Simulation summary

According to r²SCAN+rVV10, CsRb2I2Br (I4/mmm) has a mean Bader basin volume (Cs) of 41.3 Å³, a mean Bader basin volume (Rb) of 30.8 Å³, a mean Bader basin volume (I) of 63.3 Å³ and a mean Bader basin volume (Br) of 50.4 Å³.
According to r2SCAN, Cu₇Zn₂Al₂ (Imm2, No. 44) has a mean Bader basin volume (Cu) of 14.1 Å³, a mean Bader basin volume (Zn) of 12.8 Å³ and a mean Bader basin volume (Al) of 8.1 Å³.
According to r²SCAN+U+rVV10, NiFe₂Cl₈ (C2/m, No. 12) has a mean Bader basin volume (Ni) of 10.2 Å³, a mean Bader basin volume (Fe) of 11.1 Å³ and a mean Bader basin volume (Cl) of 29.8 Å³.
At the r2SCAN level, Sc₄Rh₇Si₆ (Im-3m, No. 229) shows a mean Bader basin volume (Sc) of 10.1 Å³, a mean Bader basin volume (Rh) of 18.3 Å³ and a mean Bader basin volume (Si) of 14.7 Å³.
At the r2SCAN level, Sc4RuAl (F-43m) shows a mean Bader basin volume (Sc) of 14.7 Å³, a mean Bader basin volume (Ru) of 34.1 Å³ and a mean Bader basin volume (Al) of 30.1 Å³.
At the r2SCAN level, BaGaAl (P4/nmm) shows a mean Bader basin volume (Ba) of 32.2 Å³, a mean Bader basin volume (Ga) of 34.0 Å³ and a mean Bader basin volume (Al) of 17.5 Å³.
At the r2SCAN level, Hf₄C₃As (P6₃/mmc, No. 194) shows a mean Bader basin volume (Hf) of 11.8 Å³, a mean Bader basin volume (C) of 14.4 Å³ and a mean Bader basin volume (As) of 22.4 Å³.
According to r2SCAN, Sc₂TiIn₃ (Cmmm, No. 65) has a mean Bader basin volume (Sc) of 13.6 Å³, a mean Bader basin volume (Ti) of 15.0 Å³ and a mean Bader basin volume (In) of 28.4 Å³.
At the r2SCAN level, RuRh₂Pt₃ (P2₁/m, No. 11) shows a mean Bader basin volume (Ru) of 13.2 Å³, a mean Bader basin volume (Rh) of 13.5 Å³ and a mean Bader basin volume (Pt) of 15.6 Å³.
At the r²SCAN+rVV10 level, Na₄UTe₅ (I4/m, No. 87) shows a mean Bader basin volume (Na) of 10.0 Å³, a mean Bader basin volume (U) of 22.1 Å³ and a mean Bader basin volume (Te) of 50.3 Å³.
At the r2SCAN level, Zr3Cr2Ga6 (Pmmn) shows a mean Bader basin volume (Zr) of 15.4 Å³, a mean Bader basin volume (Cr) of 13.8 Å³ and a mean Bader basin volume (Ga) of 19.1 Å³.
According to r2SCAN, HfCrRh₁₄ (P4/mmm, No. 123) has a mean Bader basin volume (Hf) of 11.3 Å³, a mean Bader basin volume (Cr) of 9.9 Å³ and a mean Bader basin volume (Rh) of 14.5 Å³.
At the r2SCAN level, CoIrS₄ (P2₁/c, No. 14) shows a mean Bader basin volume (Co) of 10.2 Å³, a mean Bader basin volume (Ir) of 15.3 Å³ and a mean Bader basin volume (S) of 16.1 Å³.
At the r2SCAN level, Ta₃Mo₂ (I4/mmm, No. 139) shows a mean Bader basin volume (Ta) of 16.3 Å³ and a mean Bader basin volume (Mo) of 17.8 Å³.
According to r2SCAN, CoNi8Ir2 (C2/m) has a mean Bader basin volume (Co) of 10.6 Å³, a mean Bader basin volume (Ni) of 10.4 Å³ and a mean Bader basin volume (Ir) of 15.5 Å³.
At the r2SCAN level, AlVO₄ (I-4, No. 82) shows a mean Bader basin volume (Al) of 3.6 Å³, a mean Bader basin volume (V) of 7.6 Å³ and a mean Bader basin volume (O) of 19.8 Å³.